Computed values

Within DFT (r2SCAN), NiSiZn in P4/nmm, No. 129 is found to have a real part of the dielectric constant at a wavelength of 633 nm of -4.5 and an imaginary dielectric function ε2(633 nm) of 12. AuGe₂PtSc₂ in P3m1, No. 156 was studied in DFT (r2SCAN), where its real part of the dielectric constant at a wavelength of 633 nm equals 15 and its imaginary dielectric function ε2(633 nm) equals 21. Within DFT (r2SCAN), BiO2 in P42/mnm is found to have a real part of the dielectric constant at a wavelength of 633 nm of 2.9 and an imaginary dielectric function ε2(633 nm) of 0.68. Within DFT (r2SCAN), La12AgAl3 in P4/mmm is found to have a real part of the dielectric constant at a wavelength of 633 nm of -15 and an imaginary dielectric function ε2(633 nm) of 28. Ag₅MgSc₄ in P4/mmm, No. 123 was studied in DFT (r2SCAN), where its real part of the dielectric constant at a wavelength of 633 nm equals -2.6 and its imaginary dielectric function ε2(633 nm) equals 8.4. Ga₅LaNi₂ in Immm, No. 71 was studied in DFT (r2SCAN), where its real part of the dielectric constant at a wavelength of 633 nm equals -2.3 and its imaginary dielectric function ε2(633 nm) equals 23. AgOZr₃ in Pm3̄m, No. 221 was studied in DFT (r2SCAN), where its real part of the dielectric constant at a wavelength of 633 nm equals 1.6 and its imaginary dielectric function ε2(633 nm) equals 19. Within DFT (r2SCAN), Al₂₀LaTi₂ in Fd3̄m, No. 227 is found to have a real part of the dielectric constant at a wavelength of 633 nm of -19 and an imaginary dielectric function ε2(633 nm) of 27. InScZr₆ in P6̄m2, No. 187 was studied in DFT (r2SCAN), where its real part of the dielectric constant at a wavelength of 633 nm equals -2.9 and its imaginary dielectric function ε2(633 nm) equals 25. Al₅Rh₂Sr in Immm, No. 71 was studied in DFT (r2SCAN), where its real part of the dielectric constant at a wavelength of 633 nm equals -8.2 and its imaginary dielectric function ε2(633 nm) equals 10. Within DFT (r2SCAN), FeGaPtTi in F4̄3m, No. 216 is found to have a real part of the dielectric constant at a wavelength of 633 nm of 5.8 and an imaginary dielectric function ε2(633 nm) of 18. TeSe in Pmmn was studied in r2SCAN+rVV10, where its real part of the dielectric constant at a wavelength of 633 nm equals 4.6 and its imaginary dielectric function ε2(633 nm) equals 7.4. Within DFT (r2SCAN), Ag₂BaY in P4/mmm, No. 123 is found to have a real part of the dielectric constant at a wavelength of 633 nm of 2.3 and an imaginary dielectric function ε2(633 nm) of 5.7. Within DFT (r2SCAN), Sc2TaIr9 in P4/mmm is found to have a real part of the dielectric constant at a wavelength of 633 nm of 1.2 and an imaginary dielectric function ε2(633 nm) of 25. HfNiPtZn in I4̄m2, No. 119 was studied in DFT (r2SCAN), where its real part of the dielectric constant at a wavelength of 633 nm equals 5.6 and its imaginary dielectric function ε2(633 nm) equals 26. Within r2SCAN+rVV10, Se₃Te₂Tl₂ in C2/m, No. 12 is found to have a real part of the dielectric constant at a wavelength of 633 nm of 7.9 and an imaginary dielectric function ε2(633 nm) of 7.6.